Calculated properties

Within r2SCAN meta-GGA, Ca₂PtGe₃ (space group P6/mmm) is found to have a Ca RMS displacement per axis at 0 K of 0.054 Å, a Pt RMS displacement per axis at 0 K of 0.033 Å and a Ge RMS displacement per axis at 0 K of 0.043 Å.